crystal & symmetry & system & functional & calculated minimum direct band gap [eV] \\
\hline
PbCaTi2O6 & P4/mmm & 3 GPa & HSEsol & 3.416 \\
LiGaAsCl & I212121 & +2% biaxial strain in the (010) plane, other dimensions held & HSE06@PBE & 1.960 \\
HfSnS2Se2 & P3m1 & under biaxial strain of -1.2% in the (0001) plane & PBE+D3(BJ) & 1.155 \\
Ba2SnTiO6 & Amm2 & - & PBE+U & 2.238 \\